Crystal & Case & Theory & Remark & Result \\
\hline
gaseous AlCl2(iPr-amd) & name: dichloro(N,N'-diisopropylacetamidinato)aluminium & PBE0-D3(BJ)//ωB97X-D3(BJ) & not checked against measurements & vertical ionization energy 8.20 eV; adiabatic ionization energy 7.90 eV \\
non-crystalline Zn$_{2}$SiO$_{4}$ & reaction Zn-O + HF → Zn-F + H-O of one molecule with one Zn-O bond, on average for 2 bonds taken as representative & r2SCAN on r2SCAN+rVV10 geometries & barely checked against measurements; a learned potential made the glass; probably about 0.2 eV too low, to judge by coupled cluster on molecules; the search is unsure in glasses with a metal; many such bonds gave no path; the molecule may have easier ways to react; at some sites the attacked bond doesn't fully break; at some sites a higher saddle may lie on the way & transition-state energy (relative to the free gas and the empty glass) 0.88 eV \\